Computed values

crystal; symmetry; system; method; D(E) averaged from about 0.4 eV below to about 0.4 eV above EF [states/eV per atom]
CaY2HfP4; P2/m; neutral Ca vacancy, 32-atom cell; r2SCAN+SOC; 0.272
palladium copper antimonide (PdCu4Sb); F-43m; N_i⁰ center, supercell size: 24 atoms; rev-vdW-DF2; 0.326